Computed values

CoZn2WO6 (R3) | DFT-r2SCAN | maximum local spin moment 2.680 μB
orthorhombic ReFe2Si7 (Cmcm) | DFT-PBE | maximum local spin moment 0.600 μB
hexagonal BaCaV2O6 (P-6m2) | DFT-PBEsol | maximum local spin moment 0.211 μB
rhombohedral Li2NbOsO6 (R3), (0001)-plane biaxial strain: -1.6% | DFT-r2SCAN | maximum local spin moment 2.078 μB
CdNiO2 (R-3m) | DFT (LDA) | maximum local spin moment 1.434 μB
monoclinic Rb2CoSe2O6 (C2/m) | DFT-r2SCAN | maximum local spin moment 2.710 μB
ilmenite-type ZnMnO3 | DFT-r2SCAN | maximum local spin moment 2.920 μB
MgMnTe2 (P-4m2) | r²SCAN+rVV10 | maximum local spin moment 4.361 μB